| Compound | Case | Theory | Remark | Overall energy of reaction per atom etched [eV] |
|---|---|---|---|---|
| amorphous Al2O3 with 7.2 F/nm² | reaction Al* + 3 F* + 2 CH4(g) → Al vacancy + AlF(CH3)2(g) + 2 HF(g) at a top Al atom (originally bonded to 2 O and 2 F), lateral cell area of 1.11 nm² | HSE06-D3(BJ)//r2SCAN+rVV10 | r2SCAN+rVV10 missed its lab check on which materials etch; one patch of a glass that a learned potential made; the surface is metastable, as it has a lower form | 6.75 |